Within HSE06-D3(BJ)//r2SCAN+rVV10, the reaction AlCH3(g) → AlCH3* (adsorption of a growth species) on H-covered AlN(0001) surface with (2×2) periodicity and N adatoms (cell cross-section 1.00 nm² parallel to the surface) (remark: not checked against measurements; a bond of the slab itself opens) is found to have an adsorption energy (negative if bound) of -2.67 eV.